First-principles data

GGA-PBEsol gives a (100)-oriented film of Fe1 Mo1 Ni1 Pt1 (~7 Å thick, outermost Fe replaced by Ru) an E$_{vac}$ − E$_{F}$ of 4.91 eV. HSE12s gives a (10-10)-oriented film of Al1 Co3 Sc2 (slab thickness of about 9 Å, indexed in the ordered cell, Co atoms nearest the surface replaced with Fe) (remark: doubtful) an E$_{vac}$ − E$_{F}$ of 3.62 eV. GGA-PBEsol predicts that the (11-20) surface of CaIrGaAl in R3m (4.3 Å film) has an E$_{vac}$ − E$_{F}$ of 3.04 eV. HSE gives a (100)-oriented film of Mo2 Ta3 W1 (slab thickness of about 9 Å, indexed in the ordered cell, Mo atoms nearest the surface replaced with Ru) an E$_{vac}$ − E$_{F}$ of 4.68 eV. r2SCAN+D3(BJ)-ATM predicts that the (110) surface of RhSn4 in I41/acd (4.4 Å film) has an E$_{vac}$ − E$_{F}$ of 4.45 eV. GGA-PBEsol gives a (100)-oriented film of Ca2 In1 Ir2 (slab thickness of about 10 Å, indexed in the ordered cell, Ca atoms nearest the surface replaced with Ba) an E$_{vac}$ − E$_{F}$ of 2.20 eV. TM gives a freestanding sheet of C1 F3 Sc3 in #148 (layer count 1) an E$_{vac}$ − E$_{F}$ of 3.41 eV. rVV10 predicts that a freestanding sheet of Te3 Zr1 in #11 (layer count 1) (remark: doubtful) has an E$_{vac}$ − E$_{F}$ of 5.09 eV. GGA-PBEsol gives Pt3 Rh1 (11-20) in #166 (6.9 Å thick) an E$_{vac}$ − E$_{F}$ of 5.10 eV. HSE gives Al1 Mg1 Ni2 (110) in #225 (10.3 Å thick) an E$_{vac}$ − E$_{F}$ of 4.31 eV. r²SCAN gives Ge2 Ru2 Sr1 (101) in #139 (7.9 Å thick) an E$_{vac}$ − E$_{F}$ of 4.49 eV. r²SCAN predicts that the (111) surface of Co8N in Fm-3m (8.2 Å film) has an E$_{vac}$ − E$_{F}$ of 5.16 eV. BLYP predicts that Ni2 V3 (110) in #139 (3.5 Å thick) has an E$_{vac}$ − E$_{F}$ of 3.39 eV. HSE gives vanadium incorporated on the Zr sublattice in a sheet of Hf3 Se10 Zr2 (1/4 substitution) (remark: doubtful) an E$_{vac}$ − E$_{F}$ of 6.18 eV. r2SCAN+D3(BJ) gives a freestanding sheet of Fe1 Rh1 Se2 in #115 (2 layers thick) an E$_{vac}$ − E$_{F}$ of 4.15 eV. HSE gives Ir1 Rh1 Ta1 (10-10) in #194 (11.4 Å thick) an E$_{vac}$ − E$_{F}$ of 3.94 eV. r2SCAN+SOC gives Ag1 Cu2 Pd3 (10-10) in #164 (4.7 Å thick) an E$_{vac}$ − E$_{F}$ of 4.84 eV. GGA-PBEsol predicts that Cr1 Mo4 W4 (010) in #69 (14.0 Å thick) has an E$_{vac}$ − E$_{F}$ of 4.38 eV. GGA-PBEsol predicts that Al3 Rh1 Ru3 Ti1 (110) in #99 (4.2 Å thick) has an E$_{vac}$ − E$_{F}$ of 4.76 eV. GGA-PBEsol gives the (101) surface of Rh2In2Sn in P4/mbm (11.4 Å film) an E$_{vac}$ − E$_{F}$ of 4.51 eV. optPBE-vdW gives Cu3 Pt2 (001) in #84 (7.6 Å thick) an E$_{vac}$ − E$_{F}$ of 5.37 eV. LDA predicts that the (11-20) surface of TiAlN2 in R-3m (8.7 Å film) has an E$_{vac}$ − E$_{F}$ of 4.06 eV. HSE gives O1 Sc2 Zr1 (10-10) in #194 (5.4 Å thick) an E$_{vac}$ − E$_{F}$ of 3.08 eV. optB88-vdW predicts that Ag1 Au1 Sb1 (110) in #216 (18.2 Å thick) has an E$_{vac}$ − E$_{F}$ of 4.88 eV.